Computed values

According to GGA-PBEsol, MnNbVO6 in P1 has a mass density of 3.935 g/cm^3, an average nearest-neighbour interatomic distance of 1.799 Å, an a-axis lattice constant of 3.620 Å, a cell length b of 5.259 Å, a lattice constant c of 7.052 Å and an average distance from the Mn site to its 4 nearest neighbors of 2.092 Å.

According to HSE, tetragonal CuSrO2 (-0.8% biaxial strain in the (001) plane) has a DOS within ~0.2 eV of EF of 0.137 states/eV per atom, an E_strained − E_unstrained of 1.959 meV atom⁻¹ and an average in-plane stress (tensile positive) of -3.020 GPa.